H12CuSiN2O6 in P-1
functional: r2SCAN+D3(BJ)
heat of formation: -1.06 eV/atom

RbAg3BrICl2 in P4/mmm
functional: GGA-PBEsol
heat of formation: -0.60 eV/atom